Calculated properties

PET-OMat-S (machine-learned potential) run on SnAu₂Pd (Fm3̄m) finished: formation energy = -0.16 eV/atom
PBE run on rutile TiO2 (P42/mnm) finished: formation energy = -3.02 eV/atom [measured: formation enthalpy = -945 kJ/mol (rutile, 298 K)]
PET-OMAD-S (machine-learned potential) run on Al₃Cu (P6₃/mmc) finished: formation energy = 0.04 eV/atom
r²SCAN run on PbBi₂ZnO₆ (R3) (remark: doubtful: it includes the strain energy of another functional's geometry) finished: formation energy = -1.29 eV/atom